{"compound": "NbWMo2Se8", "space_group": "Cm", "system": "neutral H interstitial, 24-atom cell, from the pure elements", "method": "PET-OMat-S (machine-learned potential)", "remark": "doubtful: it includes the strain energy of another functional's geometry", "defect formation energy [eV]": 0.45}
{"compound": "LiAgAl2S4", "space_group": "I-42m", "system": "neutral S vacancy, 40-atom cell, from the pure elements", "method": "AM05", "remark": "doubtful: it includes the strain energy of another functional's geometry", "defect formation energy [eV]": 3.12}
{"compound": "hexagonal LaIr₂Al₃", "space_group": "#191", "system": "neutral interstitial Al, 36-atom supercell, elemental reference states", "method": "PET-OMat-S (machine-learned potential)", "defect formation energy [eV]": 1.95}
{"compound": "W3RhB3", "space_group": "Cmcm", "system": "neutral W-on-Rh antisite, 42-atom cell, from the pure elements", "method": "HSE06", "remark": "doubtful: it includes the strain energy of another functional's geometry", "defect formation energy [eV]": 1.50}